β-ZrF4(-111) slab, reaction Zr* + 4 F* + 4 Si(CH3)3(OCH3)(g) → Zr vacancy + Zr(OCH3)4(g) + 4 SiF(CH3)3(g) at a top Zr atom (originally bonded to 6 F), 1.80 nm² cell by RPBE//r2SCAN+rVV10 (remark: r2SCAN+rVV10 missed its lab check on which materials etch) → overall ΔE per removed atom 0.19 eV